r2SCAN+rVV10 run on K2H2C(CO3) (Cmcm) finished: D_calc = 2.02 g cm⁻³, energy above the lowest-energy combination of other phases = 60 meV per atom, cohesive energy = 4.70 eV/atom
r2SCAN run on Mo3LiO2N2 (P21/m) finished: cell volume per atom = 9.6 Å^3/atom
r2SCAN run on Mo3ZnMgO8 (P63mc) finished: D_calc = 5.91 g cm⁻³, cohesive energy = 5.53 eV/atom
r2SCAN+rVV10 run on LiGeSiN3 (Cc) finished: D_calc = 4.03 g cm⁻³, cohesive energy = 5.09 eV/atom
r2SCAN run on Ir7Er3CaSi7 (P4/nmm) finished: average surface energy of the equilibrium crystal shape = 1.01 J m⁻², dominant facet family's share of the equilibrium crystal shape (ECS) area = 68 %, particle flatness (Wulff model) = 3.97, elongation of the Wulff polyhedron = 1, sphericity Ψ of the equilibrium particle shape = 0.67, E_f of a 5 nm nanoparticle = -0.938 eV/atom
r2SCAN run on AlScEr (I4/mmm) finished: E_form = -0.30 eV/atom
r2SCAN run on Zr4O4Se3S (R3) finished: bulk elastic modulus = 135 GPa
r2SCAN run on Al7Ni (Fm-3m) finished: net magnetization = 0.00 μB/atom